Relaxed structures from a DFT study of SiH3 adsorbed on Si-terminated IrSi(011) (axes b < a < c) precovered with 8.9 Cl per nm²

They can include metastable forms and reference structures, such as a clean host or a free molecule. Learned potentials proposed many of the starting structures, and made any amorphous part.

A slab (Cl14H3Ir48Si49), relaxed in rev-vdW-DF2 with the first 48 atoms held:
114
Lattice="13.176 0 0 -5.5698 11.9409 0 0 0 22.5" pbc="T T F"
Si 6.923 2.416 6
Si -0.296 2.818 6
Si 2.237 5.401 6
Si 8.194 5.803 6
Si -2.449 8.386 6
Si 3.507 8.788 6
Si 6.04 11.371 6
Si -1.179 11.774 6
Ir 0.398 0.6 6.788
Ir 4.62 2.107 6.788
Ir 8.888 3.585 6.788
Ir -0.066 5.092 6.788
Ir 4.201 6.571 6.788
Ir 8.423 8.078 6.788
Ir -0.485 9.556 6.788
Ir 3.737 11.063 6.788
Ir 6.696 0.194 7.05
Ir 10.963 1.672 7.05
Ir 2.009 3.179 7.05
Ir 6.277 4.657 7.05
Ir -2.677 6.164 7.05
Ir 1.59 7.643 7.05
Ir 5.812 9.15 7.05
Ir -3.096 10.628 7.05
Si 2.703 0.961 7.837
Si 8.66 1.364 7.837
Si 11.193 3.947 7.837
Si 3.973 4.349 7.837
Si 6.506 6.932 7.837
Si -0.713 7.334 7.837
Si 1.82 9.917 7.837
Si 7.777 10.319 7.837
Si 12.434 0.724 8.916
Si 5.215 1.126 8.916
Si 7.747 3.709 8.916
Si 0.528 4.111 8.916
Si 3.061 6.694 8.916
Si 9.018 7.096 8.916
Si -1.625 9.68 8.916
Si 4.331 10.082 8.916
Ir 10.131 0.415 9.704
Ir 1.222 1.894 9.704
Ir 5.444 3.401 9.704
Ir 9.712 4.879 9.704
Ir 0.758 6.386 9.704
Ir 5.025 7.864 9.704
Ir -3.929 9.371 9.704
Ir 0.339 10.849 9.704
Ir -1.38 2.973 9.933
Ir 2.842 4.503 9.902
Ir 7.523 1.519 9.972
Ir 7.118 5.975 9.976
Ir -1.836 7.496 10
Ir 2.443 8.961 9.992
Ir 6.65 10.457 9.957
Ir -2.255 11.939 10.002
Si 3.482 2.306 10.721
Si 9.522 2.663 10.701
Si -1.186 5.263 10.736
Si 4.819 5.635 10.748
Si 2.631 11.257 10.739
Si 7.302 8.267 10.764
Si 0.171 8.614 10.757
Si -4.561 11.623 10.811
Si 0.115 2.031 11.848
Si 6.04 2.466 11.822
Si 8.601 5.057 11.815
Si 3.949 8.014 11.832
Si -3.324 8.481 11.839
Si -0.774 10.991 11.829
Si 5.222 11.411 11.834
Si 1.374 5.416 11.858
Ir 2.102 3.205 12.501
Ir 6.76 0.241 12.566
Ir 10.967 1.727 12.609
Ir 6.31 4.727 12.572
Ir -2.628 6.234 12.592
Ir 1.632 7.693 12.582
Ir 5.885 9.217 12.619
Ir 8.362 2.807 12.741
Ir -0.551 4.259 12.718
Ir -3.07 10.725 12.665
Ir 4.146 1.288 12.762
Ir 3.699 5.797 12.808
Ir 7.943 7.297 12.807
Ir -1.004 8.762 12.791
Ir 3.259 10.233 12.753
Ir 7.49 11.802 13
Si 9.004 0.611 13.622
Si 10.36 3.915 13.594
Si -0.391 6.514 13.632
Si 1.029 9.856 13.639
Si 1.909 1.053 13.709
Si 4.199 3.595 13.663
Si 5.712 6.878 13.672
Si 8.102 9.565 13.737
H 6.969 11.482 14.549
Cl 5.525 0.632 14.669
Si 12.058 1.373 14.682
Cl 7.151 3.754 14.675
Cl 9.345 6.587 14.699
Cl 2.476 6.747 14.705
Cl 4.65 9.64 14.718
Cl -2.153 9.756 14.731
H -0.144 2.452 15.014
Cl 8.811 0.617 15.689
Cl 4.13 3.626 15.726
Cl 10.444 3.795 15.68
Cl -0.502 6.492 15.701
Cl 5.765 6.785 15.735
Cl 1.101 9.761 15.705
Cl 2.042 0.944 15.788
Cl 8.048 9.449 15.814
H 11.453 0.865 15.937

A slab (Cl14H3Ir48Si49), relaxed in rev-vdW-DF2 with the first 48 atoms held:
114
Lattice="13.176 0 0 -5.5698 11.9409 0 0 0 22.5" pbc="T T F"
Si 6.923 2.416 6
Si -0.296 2.818 6
Si 2.237 5.401 6
Si 8.194 5.803 6
Si -2.449 8.386 6
Si 3.507 8.788 6
Si 6.04 11.371 6
Si -1.179 11.774 6
Ir 0.398 0.6 6.788
Ir 4.62 2.107 6.788
Ir 8.888 3.585 6.788
Ir -0.066 5.092 6.788
Ir 4.201 6.571 6.788
Ir 8.423 8.078 6.788
Ir -0.485 9.556 6.788
Ir 3.737 11.063 6.788
Ir 6.696 0.194 7.05
Ir 10.963 1.672 7.05
Ir 2.009 3.179 7.05
Ir 6.277 4.657 7.05
Ir -2.677 6.164 7.05
Ir 1.59 7.643 7.05
Ir 5.812 9.15 7.05
Ir -3.096 10.628 7.05
Si 2.703 0.961 7.837
Si 8.66 1.364 7.837
Si 11.193 3.947 7.837
Si 3.973 4.349 7.837
Si 6.506 6.932 7.837
Si -0.713 7.334 7.837
Si 1.82 9.917 7.837
Si 7.777 10.319 7.837
Si 12.434 0.724 8.916
Si 5.215 1.126 8.916
Si 7.747 3.709 8.916
Si 0.528 4.111 8.916
Si 3.061 6.694 8.916
Si 9.018 7.096 8.916
Si -1.625 9.68 8.916
Si 4.331 10.082 8.916
Ir 10.131 0.415 9.704
Ir 1.222 1.894 9.704
Ir 5.444 3.401 9.704
Ir 9.712 4.879 9.704
Ir 0.758 6.386 9.704
Ir 5.025 7.864 9.704
Ir -3.929 9.371 9.704
Ir 0.339 10.849 9.704
Ir 2.426 8.945 9.945
Ir 6.65 10.476 9.897
Ir 3.309 0.007 9.998
Ir 7.523 1.512 9.962
Ir -1.374 2.979 9.998
Ir 2.85 4.51 9.995
Ir 7.138 5.979 10.007
Ir -1.841 7.491 9.972
Si 3.498 2.3 10.745
Si 9.525 2.631 10.749
Si -1.188 5.276 10.74
Si 4.861 5.647 10.739
Si 7.285 8.293 10.72
Si 0.154 8.626 10.739
Si 2.629 11.239 10.734
Si -4.568 11.606 10.793
Si 0.099 1.992 11.838
Si 6.071 2.501 11.828
Si 8.616 5.011 11.827
Si 1.346 5.421 11.823
Si -3.327 8.445 11.824
Si -0.772 11.013 11.819
Si 3.943 8.054 11.861
Si 5.208 11.407 11.862
Ir 1.618 7.709 12.537
Ir 5.936 9.213 12.514
Ir 6.756 0.271 12.56
Ir 2.051 3.216 12.58
Ir 6.307 4.742 12.629
Ir -2.613 6.225 12.556
Ir -3.052 10.684 12.63
Ir 10.986 1.671 12.731
Ir 3.644 5.777 12.731
Ir 7.933 7.232 12.737
Ir 3.26 10.255 12.729
Ir 4.142 1.309 12.775
Ir 8.407 2.823 12.803
Ir -0.573 4.242 12.777
Ir -0.99 8.783 12.788
Ir 7.553 11.784 12.986
Si 4.275 3.618 13.638
Si -0.425 6.57 13.628
Si 5.651 6.999 13.61
Si 1.028 9.868 13.605
Si 8.969 0.562 13.67
Si 1.959 0.936 13.715
Si 10.396 3.878 13.702
Si 8.045 9.504 13.684
H 7.467 11.554 14.643
Cl 5.532 0.625 14.671
Cl 0.796 3.566 14.693
Cl 7.163 3.808 14.724
Cl 9.306 6.584 14.65
Cl 2.468 6.752 14.652
Cl -2.165 9.75 14.718
Si 11.615 0.622 14.789
H 5.325 11.361 15.286
Cl 8.67 0.764 15.742
Cl 4.145 3.668 15.702
Cl -0.528 6.597 15.695
Cl 5.577 7.054 15.672
Cl 1.22 9.762 15.663
Cl 2.108 0.841 15.787
Cl 10.432 3.874 15.775
Cl 8.036 9.389 15.767
H 12.099 1.466 15.909

A slab (Cl14H3Ir48Si49), relaxed in rev-vdW-DF2 with the first 48 atoms held:
114
Lattice="13.176 0 0 -5.5698 11.9409 0 0 0 22.5" pbc="T T F"
Si 6.923 2.416 6
Si -0.296 2.818 6
Si 2.237 5.401 6
Si 8.194 5.803 6
Si -2.449 8.386 6
Si 3.507 8.788 6
Si 6.04 11.371 6
Si -1.179 11.774 6
Ir 0.398 0.6 6.788
Ir 4.62 2.107 6.788
Ir 8.888 3.585 6.788
Ir -0.066 5.092 6.788
Ir 4.201 6.571 6.788
Ir 8.423 8.078 6.788
Ir -0.485 9.556 6.788
Ir 3.737 11.063 6.788
Ir 6.696 0.194 7.05
Ir 10.963 1.672 7.05
Ir 2.009 3.179 7.05
Ir 6.277 4.657 7.05
Ir -2.677 6.164 7.05
Ir 1.59 7.643 7.05
Ir 5.812 9.15 7.05
Ir -3.096 10.628 7.05
Si 2.703 0.961 7.837
Si 8.66 1.364 7.837
Si 11.193 3.947 7.837
Si 3.973 4.349 7.837
Si 6.506 6.932 7.837
Si -0.713 7.334 7.837
Si 1.82 9.917 7.837
Si 7.777 10.319 7.837
Si 12.434 0.724 8.916
Si 5.215 1.126 8.916
Si 7.747 3.709 8.916
Si 0.528 4.111 8.916
Si 3.061 6.694 8.916
Si 9.018 7.096 8.916
Si -1.625 9.68 8.916
Si 4.331 10.082 8.916
Ir 10.131 0.415 9.704
Ir 1.222 1.894 9.704
Ir 5.444 3.401 9.704
Ir 9.712 4.879 9.704
Ir 0.758 6.386 9.704
Ir 5.025 7.864 9.704
Ir -3.929 9.371 9.704
Ir 0.339 10.849 9.704
Ir 2.426 8.948 9.942
Ir 6.647 10.478 9.895
Ir 3.313 0.004 9.987
Ir 7.531 1.51 9.951
Ir -1.384 2.978 9.971
Ir 2.84 4.497 9.977
Ir 7.127 5.97 10.02
Ir -1.845 7.482 9.956
Si -1.185 5.268 10.742
Si 4.848 5.638 10.722
Si 7.294 8.281 10.711
Si 0.145 8.629 10.738
Si 2.615 11.249 10.739
Si 3.52 2.295 10.754
Si 9.498 2.65 10.823
Si -4.554 11.604 10.755
Si 0.123 2.058 11.818
Si 6.105 2.512 11.849
Si 1.381 5.449 11.814
Si -3.327 8.432 11.818
Si -0.758 11.036 11.821
Si 8.587 4.977 11.851
Si 3.95 8.056 11.856
Si 5.193 11.431 11.859
Ir 1.636 7.729 12.532
Ir 5.938 9.218 12.483
Ir 6.772 0.284 12.589
Ir 11.022 1.756 12.635
Ir 2.068 3.245 12.569
Ir -2.617 6.221 12.558
Ir -3.059 10.681 12.587
Ir 3.69 5.799 12.742
Ir 7.931 7.222 12.749
Ir 3.268 10.256 12.717
Ir 4.136 1.322 12.799
Ir -0.535 4.32 12.801
Ir 6.297 4.696 12.786
Ir -0.98 8.802 12.792
Ir 7.518 11.785 12.82
Ir 8.434 2.839 13.035
Si -0.412 6.605 13.646
Si 5.655 7.022 13.633
Si 8.019 9.565 13.645
Si 1.034 9.874 13.62
Si 9.019 0.525 13.685
Si 1.919 0.916 13.673
Si 4.286 3.62 13.69
Si 10.454 3.929 13.736
Cl 2.441 6.747 14.647
Cl 5.519 0.603 14.703
Cl 11.903 0.813 14.733
H 8.141 2.487 14.654
Cl 0.832 3.59 14.687
Cl 9.364 6.692 14.652
Cl -2.201 9.762 14.7
Si 7.122 3.923 14.869
Cl 2.007 0.808 15.738
Cl 3.938 3.734 15.745
H 7.845 4.897 15.715
Cl -0.541 6.65 15.712
Cl 5.531 7.168 15.695
Cl 7.946 9.579 15.709
Cl 1.179 9.733 15.675
Cl 8.994 0.306 15.756
H 6.388 3.004 15.767
Cl 10.602 3.86 15.808

A slab (Cl14H3Ir48Si49), relaxed in rev-vdW-DF2 with the first 48 atoms held:
114
Lattice="13.176 0 0 -5.5698 11.9409 0 0 0 22.5" pbc="T T F"
Si 6.923 2.416 6
Si -0.296 2.818 6
Si 2.237 5.401 6
Si 8.194 5.803 6
Si -2.449 8.386 6
Si 3.507 8.788 6
Si 6.04 11.371 6
Si -1.179 11.774 6
Ir 0.398 0.6 6.788
Ir 4.62 2.107 6.788
Ir 8.888 3.585 6.788
Ir -0.066 5.092 6.788
Ir 4.201 6.571 6.788
Ir 8.423 8.078 6.788
Ir -0.485 9.556 6.788
Ir 3.737 11.063 6.788
Ir 6.696 0.194 7.05
Ir 10.963 1.672 7.05
Ir 2.009 3.179 7.05
Ir 6.277 4.657 7.05
Ir -2.677 6.164 7.05
Ir 1.59 7.643 7.05
Ir 5.812 9.15 7.05
Ir -3.096 10.628 7.05
Si 2.703 0.961 7.837
Si 8.66 1.364 7.837
Si 11.193 3.947 7.837
Si 3.973 4.349 7.837
Si 6.506 6.932 7.837
Si -0.713 7.334 7.837
Si 1.82 9.917 7.837
Si 7.777 10.319 7.837
Si 12.434 0.724 8.916
Si 5.215 1.126 8.916
Si 7.747 3.709 8.916
Si 0.528 4.111 8.916
Si 3.061 6.694 8.916
Si 9.018 7.096 8.916
Si -1.625 9.68 8.916
Si 4.331 10.082 8.916
Ir 10.131 0.415 9.704
Ir 1.222 1.894 9.704
Ir 5.444 3.401 9.704
Ir 9.712 4.879 9.704
Ir 0.758 6.386 9.704
Ir 5.025 7.864 9.704
Ir -3.929 9.371 9.704
Ir 0.339 10.849 9.704
Ir 7.519 1.505 9.939
Ir 2.844 4.509 9.903
Ir 3.342 0.017 9.993
Ir 11.778 2.96 9.98
Ir 7.12 5.983 9.986
Ir -1.841 7.49 9.989
Ir 2.438 8.957 9.978
Ir 6.676 10.505 10.051
Si 3.496 2.323 10.722
Si 2.621 11.254 10.743
Si -4.487 11.63 10.732
Si 9.494 2.654 10.755
Si -1.196 5.271 10.756
Si 4.823 5.636 10.758
Si 7.285 8.276 10.775
Si 0.164 8.614 10.763
Si 6.081 2.503 11.822
Si 8.62 5.091 11.823
Si 3.948 8.038 11.838
Si -3.319 8.487 11.833
Si -0.753 11.004 11.832
Si 0.09 2.104 11.851
Si 1.376 5.43 11.864
Si 5.162 11.467 11.857
Ir 2.108 3.214 12.499
Ir 6.763 0.284 12.563
Ir 6.33 4.755 12.587
Ir -2.616 6.283 12.623
Ir 1.64 7.713 12.587
Ir -3.066 10.754 12.602
Ir 5.857 9.248 12.659
Ir 4.171 1.322 12.754
Ir 10.973 1.77 12.787
Ir 8.405 2.875 12.821
Ir -0.555 4.306 12.754
Ir 3.703 5.803 12.815
Ir 7.941 7.331 12.817
Ir -0.986 8.795 12.81
Ir 3.236 10.275 12.786
Ir 7.437 11.778 12.787
Si 1.923 1.025 13.61
Si 8.921 0.623 13.655
Si 4.194 3.608 13.676
Si 10.364 4.019 13.668
Si -0.373 6.554 13.657
Si 5.699 6.914 13.674
Si 8.071 9.605 13.694
Si 1.024 9.865 13.671
H 10.76 1.678 14.398
Cl 5.518 0.636 14.68
Si 12.473 1.113 14.706
Cl 7.113 3.793 14.716
Cl 9.329 6.646 14.727
Cl 2.481 6.762 14.711
Cl 4.635 9.659 14.741
Cl -2.209 9.768 14.709
H -0.111 2.426 15.059
Cl 8.86 0.633 15.736
Cl 2.018 0.852 15.717
Cl 4.083 3.62 15.74
Cl -0.489 6.546 15.726
Cl 5.765 6.815 15.74
Cl 1.09 9.78 15.737
Cl 10.462 3.893 15.755
Cl 7.975 9.623 15.768
H 11.916 0.398 15.886

A slab (Cl14Ir48Si48), relaxed in rev-vdW-DF2 with the first 48 atoms held:
110
Lattice="13.176 0 0 -5.5698 11.9409 0 0 0 22.5" pbc="T T F"
Si 6.923 2.416 6
Si -0.296 2.818 6
Si 2.237 5.401 6
Si 8.194 5.803 6
Si -2.449 8.386 6
Si 3.507 8.788 6
Si 6.04 11.371 6
Si -1.179 11.774 6
Ir 0.398 0.6 6.788
Ir 4.62 2.107 6.788
Ir 8.888 3.585 6.788
Ir -0.066 5.092 6.788
Ir 4.201 6.571 6.788
Ir 8.423 8.078 6.788
Ir -0.485 9.556 6.788
Ir 3.737 11.063 6.788
Ir 6.696 0.194 7.05
Ir 10.963 1.672 7.05
Ir 2.009 3.179 7.05
Ir 6.277 4.657 7.05
Ir -2.677 6.164 7.05
Ir 1.59 7.643 7.05
Ir 5.812 9.15 7.05
Ir -3.096 10.628 7.05
Si 2.703 0.961 7.837
Si 8.66 1.364 7.837
Si 11.193 3.947 7.837
Si 3.973 4.349 7.837
Si 6.506 6.932 7.837
Si -0.713 7.334 7.837
Si 1.82 9.917 7.837
Si 7.777 10.319 7.837
Si 12.434 0.724 8.916
Si 5.215 1.126 8.916
Si 7.747 3.709 8.916
Si 0.528 4.111 8.916
Si 3.061 6.694 8.916
Si 9.018 7.096 8.916
Si -1.625 9.68 8.916
Si 4.331 10.082 8.916
Ir 10.131 0.415 9.704
Ir 1.222 1.894 9.704
Ir 5.444 3.401 9.704
Ir 9.712 4.879 9.704
Ir 0.758 6.386 9.704
Ir 5.025 7.864 9.704
Ir -3.929 9.371 9.704
Ir 0.339 10.849 9.704
Ir -1.368 2.981 9.882
Ir 2.836 4.494 9.882
Ir 6.644 10.453 9.949
Ir 7.526 1.526 9.992
Ir 7.111 5.971 9.963
Ir -1.834 7.492 9.982
Ir 2.437 8.965 9.995
Ir -2.244 11.939 9.986
Si 3.501 2.292 10.74
Si 9.531 2.664 10.713
Si -1.181 5.263 10.744
Si -4.526 11.604 10.744
Si 4.807 5.629 10.773
Si 7.325 8.251 10.767
Si 0.159 8.622 10.787
Si 2.618 11.267 10.76
Si 6.052 2.494 11.841
Si 8.623 5.083 11.824
Si 3.941 8.039 11.828
Si -3.269 8.509 11.84
Si -0.729 11.055 11.846
Si 0.126 2.11 11.899
Si 1.398 5.483 11.862
Si 5.213 11.455 11.859
Ir 10.978 1.819 12.448
Ir 2.132 3.282 12.481
Ir 6.779 0.292 12.639
Ir 6.341 4.765 12.571
Ir -2.607 6.268 12.59
Ir 1.657 7.741 12.621
Ir 5.896 9.239 12.564
Ir -0.523 4.322 12.746
Ir -3.027 10.77 12.656
Ir 7.487 11.8 12.717
Ir 8.388 2.84 12.791
Ir 7.977 7.357 12.845
Ir 3.274 10.274 12.775
Ir 4.143 1.382 12.854
Ir 3.744 5.845 12.867
Ir -0.95 8.825 12.853
Si 9.118 0.653 13.623
Si 1.799 1.085 13.621
Si 10.436 3.868 13.634
Si 4.192 3.642 13.729
Si -0.374 6.569 13.667
Si 5.753 6.91 13.701
Si 8.109 9.638 13.652
Si 1.056 9.918 13.698
Cl 5.529 0.659 14.734
Cl 7.155 3.764 14.688
Cl 9.366 6.584 14.716
Cl 2.485 6.773 14.745
Cl 4.66 9.566 14.681
Cl -2.193 9.805 14.753
Cl 9.23 0.624 15.684
Cl 1.491 1.282 15.652
Cl 10.647 3.755 15.684
Cl -0.498 6.565 15.734
Cl 7.913 9.79 15.706
Cl 4.102 3.663 15.791
Cl 5.851 6.806 15.765
Cl 1.164 9.827 15.762
